Calculated properties

L12 MnNi₃ | DFT (PBE) | density of states within about 0.4 eV of the Fermi level 1.025 states/eV per atom | spin polarisation near the Fermi level 3.55 % | largest spin moment on one atom 3.256 μB; vs lab value: ordered moment 3.2 μB (for Mn, ordered alloy)
TlInP₂S₇ [C2], germanium substitutional on phosphorus, 25% Ge doping | LAK | net spin moment of the cell 1 μB | largest spin moment on one atom 0.326 μB
SnGe [Fmmm], ε_biaxial = +3%, strain plane (001) | DFT-LDA | density of states within about 0.4 eV of the Fermi level 0.479 states/eV per atom
HZn₂PO₅ [P1̄] | DFT-LDA | formation energy -2.0 eV/atom
HgZnSSe [P3m1], (11-20) surface, 8.0 Å film | PW91 | ionization energy 5.7 eV
Si₃GeSn₂ [Imm2], (100) facet, 4.1 Å thick hydrogen-passivated film | DFT (PBEsol) | surface energy relative to the bulk and H2 molecules 0.263 J/m²
Bi₃Fe₂NiS₈ [R3m] | DFT (PBE) (remark: doubtful) | density of states within about 0.4 eV of the Fermi level 0.680 states/eV per atom | spin polarisation near the Fermi level -6.91 % | largest spin moment on one atom 3.240 μB | energy of mixing from Bi3Fe3S8 and Bi3Ni3S8 in the R-3m structure -14.52 meV/atom
PbGeO₂ [Pc] | rev-vdW-DF2 | theoretical band gap 1.6 eV
ScInAlN₃ [Cc] | DFT (PBE) | lattice constant a 10.27 Å | lattice constant b 5.912 Å | lattice constant c 5.335 Å
Pt₄Se₃STe₄, two-dimensional (2D) nanosheet | HSE06@PBE (remark: doubtful) | electron affinity 4.5 eV
NaSnP [P6₃mc], (112̄0) facet, slab thickness = 7.9 Å | DFT (r2SCAN) | ionization energy 3.8 eV
PdNiSi₂ [Pmm2], (110) facet, slab thickness = 4.6 Å | DFT (r2SCAN) | surface energy 0.9 J/m2
ZrSnS2Se2 [P3m1] | DFT-LDA | theoretical widest gap near the Fermi level 0.324 eV | theoretical gap between filled and empty levels 0.324 eV
NbPS [Immm], neutral S-on-Nb antisite, 30-atom cell | DFT (r2SCAN) | mean outward shift of the defect site's first shell of neighbours 0.089 Å | largest shift of a host atom 0.207 Å
SiGe₅N₈ [Pm], neutral antisite silicon on the germanium sublattice (site 2 of 5), 28-atom host supercell, chemical potentials taken from the elemental phases | DFT (r2SCAN) | formation energy -2.5 eV
In₆PSb₅ [P3̄m1], (101̄0) facet, slab thickness = 7.3 Å | DFT (r2SCAN) | density of states within about 0.2 eV of the Fermi level 0.337 states/eV per atom
Mg₄Cd₃O₇ [C2/m] | DFT (PBE) | formation energy -1.9 eV/atom
Cd₅S₃Se₂ [R3m], neutral sulfur vacancy (site 2 of 3), 30-atom supercell | DFT (PBE) | mean outward shift of the defect site's first shell of neighbours -0.227 Å | largest shift of a host atom 0.612 Å
Sb₄Se₃Te₃, chlorine substitutional on tellurium (site 3 of 3) in a sheet, on 1 of 6 sublattice sites | DFT-LDA | substitution energy -0.4 eV
Sr₂HfZrO₆ [I4/m] | DFT (PBE) | lowest optical phonon at the zone centre (negative if imaginary) -84.22 cm⁻¹
Al3PAs2 [P3m1], Te substituting for P, under +1.2% of biaxial strain in the (0001) plane ({111} on the underlying cubic axes), 1 in 4 | PBE0 (remark: doubtful) | net spin moment of the cell 0.500 μB | largest spin moment on one atom 0.004 μB
α-cristobalite SiO2 [P41212], (001) surface, 10.6 Å film | vdW-DF-cx | theoretical band gap 3.6 eV; vs lab value: bulk SiO2 (phase not stated): band gap 9.0 eV (300 K)
Pd₆ZnPb [P4/mmm], neutral antisite zinc on the palladium sublattice (site 2 of 2), 32-atom supercell | DFT (PBEsol) | density of states within about 0.4 eV of the Fermi level 0.702 states/eV per atom
GaBN2 [P3m1], (11-20) surface, 5.7 Å film | r2SCAN+rVV10 | ionization energy 5.4 eV
In₂GaAs₃ [Cc], (010) facet, slab thickness = 12.6 Å | vdW-DF-C09 (remark: doubtful: it includes the strain energy of another functional's geometry) | surface energy 0.7 J/m2
MgZnCl4 [C2/m] | PET-OMAD-S+D3(BJ) (machine-learned potential) | shear modulus (Hill average) 12.87 GPa | Young's modulus (Hill average) 33.14 GPa | Poisson's ratio (Hill average) 0.287
HfNbMo₂Co₄Si₄ [Pm] | DFT (PBE) | formation energy -0.7 eV/atom
K₂PtF₆ [P3̄m1], (101̄0) facet, slab thickness = 10.2 Å | HSE06@PBE | ionization energy 7.4 eV
InAlO₃ [R3c] | DFT (PBE) | shear modulus (Hill average) 95.14 GPa | Young's modulus (Hill average) 240.7 GPa | elastic constant C11 353.0 GPa | elastic constant C12 144.7 GPa | elastic constant C13 84.75 GPa
W₃MoSi₈ [P2/m], neutral antisite tungsten on the silicon sublattice (site 3 of 4), 24-atom host supercell, chemical potentials taken from the elemental phases | rev-vdW-DF2 (remark: doubtful: it includes the strain energy of another functional's geometry) | formation energy 3.7 eV
Ga₄Al₃As₇ [Cm], neutral antisite aluminum on the arsenic sublattice (site 3 of 7), 42-atom supercell | DFT (PBE) | mean outward shift of the defect site's first shell of neighbours 0.045 Å | largest shift of a host atom 0.090 Å
W₄S₅Se₃ [Cm] | PBE+D3(BJ) | mean spacing of the layers 6.161 Å